crystal & case & theory & shortest Re-Re distance in the cluster [Å] & nearest-neighbor distance to a surface Mo atom [Å] & net Bader charge of the cluster [e] & cluster-projected net spin moment, Hirshfeld scheme [μ_B] & adhesion energy of the cluster to the support, without cluster relaxation energy (positive = attractive) [eV] \\
\hline
Re cluster with 4 atoms on Mo(110) & lowest flat-lying form & r2SCAN+rVV10 & 2.47 & 2.47 & -1.37 & 0.0 & 17.07 \\